First-principles data

Task: estimate the SCAN result for cubic CsNa2Sb (Fm-3m, cubic).
Answer: calculated energy gap 1.1 eV

Task: estimate the r2SCAN result for orthorhombic AuAg4 (Immm, orthorhombic).
Answer: calculated energy gap 0.0 eV

Q: What does M06-SX give for trigonal ScGaAlN3 (P3m1, trigonal) (+1% uniaxial strain along [1-100])?
A: The calculated energy gap is 2.9 eV.

Task: estimate the optPBE-vdW result for tetragonal LaPtBN (P4/nmm, tetragonal).
Answer: calculated energy gap 0.0 eV
Experimentally, it has a band gap of 0 eV (a metal, no gap).

Task: estimate the HISS result for orthorhombic W5Ag (Cmmm, orthorhombic) (-1% biaxial strain in the (001) plane).
Answer: calculated energy gap 0.0 eV

Task: estimate the r2SCAN+SOC result for hexagonal Ti6AgSn (P-6m2, hexagonal).
Answer: calculated energy gap 0.0 eV

Q: What does HSE06 give for orthorhombic ordered Sc0.5In0.5N (Pmmn, orthorhombic) (at 2 GPa)?
A: The calculated energy gap is 3.0 eV.

Q: What does GFN1-xTB (tight binding) give for 3R-WS2 (R3m) (+3% biaxial strain in the (0001) plane) (remark: doubtful: it relaxed to a cell whose proportions differ from the given one's by over 8%)?
A: The calculated energy gap is 1.1 eV.
As measured, unstrained WS2 (3R, R3m) has an optical gap of 2.07 eV.

Q: What does MS-B86bl give for ZrIrZnIn (F-43m)?
A: The calculated energy gap is 0.0 eV.

Q: What does GLLB-SC give for zircon-type HfSiO4 (at 15 GPa)?
A: The calculated energy gap is 9.2 eV.
Experiment gives HfSiO4 (amorphous) at ambient pressure a band gap of 6.0 eV.

Task: estimate the HSE06 result for NaCu3SSe (P3m1).
Answer: calculated energy gap 2.0 eV

Task: estimate the LDA result for tetragonal TaNi6Sn (P4/mmm, tetragonal) (+1% biaxial strain in the (110) plane).
Answer: calculated energy gap 0.0 eV